Computed values

Formula; Space group; System; Method; Calculated band gap [eV]
Ir8Cu; I4/mmm; (100) surface, 12.1 Å film; HSE; 0.00